{"compound": "cubic gallium monophosphide", "system": "complex of a Mg substitutional on Ga and a P vacancy, charge -3, spin 1/2, about Cs symmetry, nucleus: Mg with 3 P at 2.59 to 2.64 Å and 3 Ga at 2.80 to 2.95 Å, part of the defect, 2.94 Å from the atom with the most spin", "method": "DFT-HSE06", "²⁵Mg nuclear quadrupole coupling constant [MHz]": -2.89, "EFG asymmetry parameter η": 0.43, "spin-up minus spin-down electron count in the atom's Voronoi cell [electrons]": 0.068, "local s-channel spin population (PAW-sphere projection) [electrons]": -0.001, "p contribution to the site's PAW-sphere spin magnetisation [electrons]": 0.004, "atomic d spin population ρd (PAW sphere) [electrons]": 0.003}
{"compound": "wurtzite aluminium nitride", "space_group": "No. 186", "system": "complex of a B substitutional on Al and a Mg substitutional on Al, charge 0, spin 1/2, about Cs symmetry, nucleus: Mg with 4 N at 2.02 to 2.12 Å, part of the defect, 3.08 Å from the atom with the most spin", "method": "DD-PBE0 on HSE06 geometries", "²⁵Mg nuclear quadrupole coupling constant [MHz]": -5.62, "spin-up minus spin-down electron count in the atom's Voronoi cell [electrons]": 0.000}
{"compound": "rock-salt magnesium monoxide", "system": "Cd substitutional on Mg, charge +1, spin 1/2, about D2h symmetry, nucleus: Mg with 6 O at 2.06 to 2.15 Å, 2.15 Å from the atom with the most spin, mean of 4 alike", "method": "DD-PBE0 on HSE06 geometries", "²⁵Mg nuclear quadrupole coupling constant [MHz]": 1.61, "spin-up minus spin-down electron count in the atom's Voronoi cell [electrons]": -0.004}
{"compound": "α-gallium mononitride", "system": "complex of a Li substitutional on Ga and a Mg substitutional on Ga, charge -1, spin 1, about Cs symmetry, nucleus: Mg with 4 N at 2.02 to 2.05 Å, part of the defect, 2.04 Å from the atom with the most spin", "method": "r2SCAN on HSE06 geometries", "²⁵Mg nuclear quadrupole coupling constant [MHz]": 5.52, "spin-up minus spin-down electron count in the atom's Voronoi cell [electrons]": 0.003}
{"compound": "baddeleyite-type hafnium(IV) oxide", "system": "complex of a C substitutional on O and a Mg substitutional on Hf, charge 0, spin 1, on the O site with 3 Hf at a mean 2.08 Å, about C1 symmetry, nucleus: Mg with 6 O at 1.99 to 2.31 Å and 1 C at 2.36 Å, part of the defect, 2.36 Å from the atom with the most spin", "method": "r2SCAN on HSE06 geometries", "remark": "the ground state is unsure; the sign means little, as η is near 1", "²⁵Mg nuclear quadrupole coupling constant [MHz]": 3.97}
{"compound": "wurtzite zinc monoxide", "system": "complex of a Cu substitutional on Zn and a Mg substitutional on Zn, charge 0, spin 1/2, about C1 symmetry, nucleus: Mg with 4 O at 1.95 to 1.97 Å, part of the defect, 3.24 Å from the atom with the most spin", "method": "DFT-HSE06", "²⁵Mg nuclear quadrupole coupling constant [MHz]": 1.10, "EFG asymmetry parameter η": 0.13, "spin-up minus spin-down electron count in the atom's Voronoi cell [electrons]": -0.001}
{"compound": "theta-aluminum(III) oxide", "space_group": "No. 12", "system": "complex of a Mg substitutional on Al and H in an interstitial position, charge +1, spin 1/2, on the Al site with 6 O at a mean 1.93 Å, about C1 symmetry, nucleus: Mg with 6 O at 1.94 to 2.17 Å, part of the defect, 2.11 Å from the atom with the most spin", "method": "DFT-HSE06", "remark": "HSE06, which gave the structure, may spread the hole too far", "²⁵Mg nuclear quadrupole coupling constant [MHz]": -11.1, "EFG asymmetry parameter η": 0.63, "spin-up minus spin-down electron count in the atom's Voronoi cell [electrons]": -0.004, "local s-channel spin population (PAW-sphere projection) [electrons]": -0.001, "p contribution to the site's PAW-sphere spin magnetisation [electrons]": -0.001}